{"compound": "RuOs2B6", "space_group": "Pmmn", "method": "DFT-r2SCAN", "rigidity modulus [GPa]": 184, "E [GPa]": 462}
{"compound": "Mg-Al compound MgAl3", "space_group": "P3m1", "method": "DFT-r2SCAN", "rigidity modulus [GPa]": 25, "E [GPa]": 67}